DFT results

| Compound | Symmetry | Functional | Result |
|---|---|---|---|
| Li₄ZrTiO₆ | C2, No. 5 | r2SCAN meta-GGA | field gradient Vzz (Zr) 4.52 ×10²¹ V/m²; field gradient's asymmetry (Zr) 0.19; quadrupole coupling size (Zr) 19.2 MHz; highest NQR line (Zr) 5.73 MHz; field gradient Vzz (Ti) -0.48 ×10²¹ V/m²; field gradient's asymmetry (Ti) 0.32 |
| CaPd₂Ga₅ | Immm, No. 71 | r2SCAN meta-GGA | field gradient Vzz (Ca) 2.44 ×10²¹ V/m²; field gradient's asymmetry (Ca) 0.03; quadrupole coupling size (Ca) 2.41 MHz; highest NQR line (Ca) 0.516 MHz; field gradient Vzz (Pd) -2.46 ×10²¹ V/m²; field gradient's asymmetry (Pd) 0.69 |
| YMg₂Al | P4/mmm, No. 123 | r2SCAN meta-GGA | field gradient Vzz (Y) 3.60 ×10²¹ V/m²; field gradient's asymmetry (Y) 0.00; field gradient Vzz (Mg) 0.90 ×10²¹ V/m²; field gradient's asymmetry (Mg) 0.07; quadrupole coupling size (Mg) 4.32 MHz; highest NQR line (Mg) 1.29 MHz |
| Mg2CuIn | I4/mmm | r2SCAN meta-GGA | field gradient Vzz (Mg) 0.17 ×10²¹ V/m²; field gradient's asymmetry (Mg) 0.00; quadrupole coupling size (Mg) 0.797 MHz; highest NQR line (Mg) 0.239 MHz; field gradient Vzz (Cu) 0.94 ×10²¹ V/m²; field gradient's asymmetry (Cu) 0.00 |